| Formula | Symmetry | Functional | Result |
|---|---|---|---|
| Hf3IrPd2Al3 | P-62m | r2SCAN | C_abs/V of a small sphere in water (400–700 nm) 16 μm²/μm³; C_abs/V of a small sphere in water (700–1350 nm) 5.1 μm²/μm³ |
| ScZr2Ag | Cm | r2SCAN | ΔHf 0.0 eV atom⁻¹ |